Simulation summary

When a Cl atom (bonded to Ta; Cl-Ta 2.32 Å; one of 2 alike) of intact adsorbed TaCl5 on hydroxylated monoclinic HfO2(-111) surface (2.3 terminal OH/nm², 2.3 bridging OH/nm²) (at a coverage of 0.76/nm²) is calculated with PBEsol ΔSCF on r²SCAN+rVV10 geometries (remark: not checked against measurements; a bond of the surface opens), the Cl 2p3/2 core-level shift vs. the mean of the 5 Cl atoms bonded to Ta in gas-phase TaCl5 is -1.93 eV.
When a Cl atom (bonded to Mo; Cl-Mo 2.56 Å) of intact adsorbed MoO2Cl2 on GaN (10-10) face with all top gallium sites singly occupied by NH2 and all top nitrogen sites singly occupied by hydrogen (at a coverage of 1.01/nm²) is calculated with r²SCAN ΔSCF on r²SCAN+rVV10 geometries (remark: not checked against measurements), the ΔBE(Cl 2p3/2) vs. Cl bonded to Mo in MoO2Cl2(g) is -4.46 eV, the Cl 2p3/2 BE shift, initial-state part (reference: Cl bonded to Mo in gas-phase MoO2Cl2) is -3.14 eV and the screening contribution to the Cl 2p3/2 binding energy shift with respect to Cl bound to Mo in gaseous MoO2Cl2 is -1.32 eV.
When a Cl atom (bonded to Mo) of intact adsorbed MoCl5 on bare Rh(111) slab (at a coverage of 1.01/nm²) is calculated with PBEsol ΔSCF on r²SCAN+rVV10 geometries (remark: not checked against measurements; includes a rearrangement of the slab; a charge-transfer final state, so the main line may lie higher), the ΔBE(Cl 2p3/2) vs. Cl bonded to H in HCl(g) (adsorbate-free surface work function Φ added) is -4.64 eV.
We ran HSE06 ΔSCF on r²SCAN+rVV10 geometries on a Cl atom (bonded to Mo, and to Ga of the surface; one of 2 alike) of intact adsorbed MoO2Cl2 on clean β-Ga2O3(010) slab (at a coverage of 0.73/nm²) (remark: not checked against measurements; the surface is metastable, as it has a lower form; at best metastable, as a reacted form is lower) and found that its ΔBE(Cl 2p3/2) vs. Cl bonded to Mo in MoO2Cl2(g) is -1.91 eV.
We ran HSE06 ΔSCF on r²SCAN+rVV10 geometries on a Cl atom (bonded to Cl) of intact adsorbed Cl2 on clean β-Si3N4(0001) slab (at a coverage of 0.67/nm²) (remark: not checked against measurements; the surface is metastable, as it has a lower form; at best metastable, as a reacted form is lower; less sure, as electrons probably drifted into a level that the hole pulls down) and found that its Cl 2p3/2 core-level shift (CLS) from Cl bonded to Cl in the free Cl2 molecule is -3.43 eV.
We ran PBEsol ΔSCF on r²SCAN+rVV10 geometries on a Cl atom (bonded to Cl) of intact adsorbed Cl2 on amorphous Al2O3 with 7.2 F per nm² (coverage 0.90 per nm²) (remark: not checked against measurements; one small patch, and a learned potential made the glass; the surface is metastable, as it has a lower form; less sure, as electrons probably drifted into a level that the hole pulls down) and found that its Cl 2p3/2 core-level shift (CLS) from Cl bonded to Cl in the free Cl2 molecule is -0.80 eV.
We ran RPBE ΔSCF on r²SCAN+rVV10 geometries on a Cl atom (in AlCl2; bonded to Al) of the adsorbed product of the step AlCl3 → AlCl2* + Cl* on bare Cu(111) (coverage 1.14 per nm²) (remark: not checked against measurements; the product may have lower forms) and found that its ΔBE(Cl 2p3/2) vs. Cl bonded to Al in AlCl3(g) (adsorbate-free surface work function Φ added) is -3.06 eV.